Computed values

hybrid DFT (HSE06) predicts that intermetallic Ti2RhNi (space group P4/mmm) (same cell size and shape as Sc2RhNi) has an electronic density of states near the Fermi level (within about 0.2 eV) of 0.972 states/eV per atom and a mean Fermi speed of 3.097 10⁵ m/s. MS1 gives alpha-Sn (space group Fd-3m) (+4.5% shear strain between [110] and [001]) an electronic density of states near the Fermi level (within about 0.2 eV) of 0.073 states/eV per atom, a ΔE vs. the undeformed cell of 6.366 meV atom⁻¹ and a τ of 1.159 GPa. LDA (VWN) predicts that intermetallic Mo2IrRh (space group Cmmm) has an electronic density of states near the Fermi level (within about 0.2 eV) of 0.562 states/eV per atom and a mean Fermi speed of 6.212 10⁵ m/s. optB86b-vdW predicts that LaNiGe (lanthanum nickel germanide) (space group I41md) has an electronic density of states near the Fermi level (within about 0.2 eV) of 0.754 states/eV per atom.